First-principles data

YScO3 in Ibca, O vacancy, site 16f at 0.12 0.11 0.16 / r2SCAN with HSE06 band edges (remark: further charges may be stable) / 300 K emission peak width (FWHM) for capture of a VBM hole by the +1 charge state: 0.66 eV
Al₃Ca₃SbSi₂O₁₄ in P321, no. 150, neutral missing O atom (v_{O}), site 6g at 0.09 0.23 0.76, O-rich / r²SCAN / formation energy E_f: 4.98 eV
monoclinic Dy₂O₃ in C2/m, no. 12, Dy-site Nd (Nd_{Dy}), site 4i at 0.14 0 0.49, in the growth that favours it most / r2SCAN with HSE06 band edges (remark: further charges may be stable) / formation energy ΔEf with the Fermi level at the center of the bandgap: 0.03 eV
β-PbO in Pbcm, no. 57, O-site F (F_{O}) / DD-RSH-CAM (remark: further charges may be stable) / (+/-) level relative to the valence band maximum: 3.36 eV / (+/-) level's depth below the conduction band minimum: 0.02 eV
Sr2GaSbO6 in Fm-3m, (100) surface, ending in GaSbO4 over Sr2O2 and, on the other side, ending in Sr2O2 over GaSbO4 / r²SCAN / avg. surface energy γs: 1.32 J/m² / offset of occupied surface levels above the VB edge: 0.35 eV / empty surface state depth below EC: 0.91 eV / average isotropic surface stress (positive = tensile): 2.1 N/m
Hf₂AsS₂ in R3̄m, no. 166 / r2SCAN+rVV10 / exfoliation energy (E_exf): 20.3 meV Å⁻² / exfoliation energy per atom: 48 meV per atom / Fermi-level DOS of the isolated layer: 0.31 per eV per atom / monolayer work function: 5.07 eV / single-layer thickness (outermost atoms, center to center): 6.05 Å
CsCN₇(111) surface in P2₁2₁2₁, no. 19, top layer half a layer of N, then half a layer of N, CN (out of CN₂), CsN (out of CsN₂) and 2 N, from the bulk band edges / HSE06 / electron affinity (EA): 2.09 eV
ZnTe, Ta diffusing interstitially, q=+2, unpaired electrons: 3 / HSE06 (remark: The search reached its limit of time before it had tried every likely hop, so a lower path is likelier than usual; If the spin changes on the way, to 1 unpaired electrons, the barrier in r2SCAN could be as low as 1.74 eV; this method missed its lab check) / three-dimensional diffusion barrier: 2.04 eV